First-principles data

compound; space group; case; functional; remark; result
amorphous In-Ga-Zn oxide (In:Ga:Zn = 2:2:1); -; "In atom (bonded to 5 O; 3.14 Å from the defect) at interstitial H (charge -1; as H on metal; nearest metals In at 1.8 Å, In at 2.0 Å, Ga at 2.8 Å, In at 3.1 Å and Zn at 3.2 Å)"; r²SCAN; "not checked against measurements; a learned potential made the glass; usually not the lowest form at this charge; without the cell's charged background, about 0.2 eV higher per unit of positive charge; with the core hole its sign may differ"; "initial-state In 1s binding-energy shift (relative to its element's mean in the defect-free film) 0.18 eV; initial-state In 1s binding-energy shift (relative to the same atom without the defect) 0.12 eV"
a-In–Ga–Zn–O with cation ratio In:Ga:Zn = 1:3:6; -; "O atom (bonded to 2 Ga and 1 Zn; 3.03 Å from the defect) at an O vacancy (charge 0; the missing O was bonded to 2 Ga and 1 Zn; nearest metals Ga at 1.3 Å, Ga at 1.7 Å, Zn at 2.3 Å, Ga at 3.1 Å and Zn at 3.1 Å)"; HSE06 on r2SCAN geometries; "such values missed their lab check; a learned potential made the glass"; quadrupole coupling C_Q of ¹⁷O 5.58 MHz
one antimony atom incorporated on the zirconium sublattice of ZrSi₂ at 1.1 Å below the silicon-terminated (021) face; -; axes c < a < b, Sb relaxes off the site; rev-vdW-DF2; this method missed its lab check on pure metals; substitution energy (Sb taken from gaseous SbH3 minus 3/2 H2, Zr returned to solid Zr) 1.43 eV
MoO₃(010) (α phase, bare surface); -; etch step ClF3(g) → ClF2 (on 1 O) + F (on 1 Mo) (ClF3 breaking its Cl-F bond), 1.29 nm² cell; r2SCAN+rVV10; "not checked against measurements; the slab may be too thin"; "adsorption energy before reaction (negative if bound) -0.40 eV; reaction energy (from the separated reactants to the product) 0.03 eV"
Ru(0001) with 1 ML of H in fcc hollow sites; -; reaction aniline → NHPh* + H* (by N-H scission), 1.01 nm² cell; RPBE//r2SCAN+rVV10; r2SCAN+rVV10 missed its lab check on barriers; "activation barrier (from the adsorbed state) 2.10 eV; transition-state energy (relative to the separated reactants) 2.49 eV"
Cu₃Al; Pmmn; stoichiometric crystal, with the a axis shorter than b; RPBE + transition-state theory with r2SCAN vibrations; "the same calculation in r2SCAN missed its lab check on diffusion in compounds; leaves out a mechanism that could be faster; a lower path may exist"; "Arrhenius activation energy at 300 °C of the net-transport (not tracer) diffusivity of Cu (along c) 1.62 eV; log10 of the net-transport (not tracer) diffusivity of Cu in cm²/s at 100 °C (along c) -23.2; log10 of the net-transport (not tracer) diffusivity of Cu in cm²/s at 300 °C (along c) -15.6; log10 of the net-transport (not tracer) diffusivity of Cu in cm²/s at 400 °C (along c) -13.5"
pristine Mo(110); -; "bis(diethylamino)silane adsorbed on a full inhibitor layer of aniline (bound by aniline → C6H6N* + ½ H2; 2.6 per nm²), less one molecule per cell,, 1.54 nm² cell"; r2SCAN+rVV10; -; "shortest distance from the molecule's H to the surface's Mo 1.83 Å; shortest distance from the molecule's Si to the surface's Mo 2.57 Å; height of the precursor's Si above the undisturbed layer's top heavy atom -0.2 Å; net Bader charge of the adsorbed molecule -0.72 e"
HfZrO4; Pc; Y on Hf's site, polar orthorhombic phase, Hf and Zr in alternate (001) planes, charge -1, atom: Hf with 7 O at 2.00 to 2.27 Å, 3.8 Å from the defect; PBEsol ΔSCF on r2SCAN geometries; "such values missed their lab check, which had only other elements; the frozen core may make Hf's shifts 10 to 20% too large"; core-level Hf 4f binding-energy shift (relative to the perfect crystal) -0.21 eV